DFT results

[DFT-r2SCAN] Ru in P63/mmc, hexagonal, pair of substitutional Ti and S atoms on the Ru sublattice, supercell of 96 sites, pair distance 3.26 Å, ideal sites 3.79 Å apart, 4 shared host neighbours: change in relaxation volume upon pair formation = 0.3 Å³, largest shift in position of any host atom = 0.06 Å, q_Bader(Ti) = 1.42 e, closest Ti-Ru contact = 2.64 Å, displacement of Ti from the ideal lattice site = 0.02 Å, q_Bader(S) = -0.54 e